compound	space group	case	functional	remark	result
C1 Si1	P63mc, hexagonal	Ge substituting for Si at the C-core basal-plane 30° Shockley partial, 4H polytype, Burgers vector 1/3⟨1-100⟩, line along ⟨11-20⟩, glide plane (0001), core structure: glide set, with its core atoms paired along the line, one defect per 12.3 Å of line	HSE06 on r2SCAN geometries	not checked against measurements	equilibrium charge state q at the dislocation core for EF = E_VBM + Eg/2 0.00 e; equilibrium charge state q in the bulk for EF = E_VBM + Eg/2 0.00 e
As1 Ga1	F-43m, cubic	Be on the Ga sublattice at the As-terminated core of the Frank partial dislocation of vacancy character, 1/3⟨111⟩ partial dislocation, line along ⟨110⟩, fault in the (111) plane, core configuration of lowest energy found, periodic images of the defect 16.0 Å apart along the line	HSE06 on r2SCAN geometries	not checked against measurements	equilibrium charge state q at the dislocation core for EF = E_VBM + Eg/2 -1 e; equilibrium charge state q in the bulk for EF = E_VBM + Eg/2 -1 e
Si	Fd-3m, cubic	beryllium replacing silicon at the Frank partial dislocation bordering an inserted extra plane, Burgers vector 1/3⟨111⟩, line along ⟨110⟩, fault plane (111), core structure: 5/7 ring, with every atom fourfold, one defect per 15.4 Å of line	HSE06 on r2SCAN geometries	not checked against measurements	equilibrium charge state q at the dislocation core for EF = E_VBM + Eg/2 0.00 e; equilibrium charge state q in the bulk for EF = E_VBM + Eg/2 -2 e; charge transition level ε(0/-1) in the bulk, relative to the VBM 0.12 eV; charge transition level ε(-1/-2) in the bulk, relative to the VBM 0.40 eV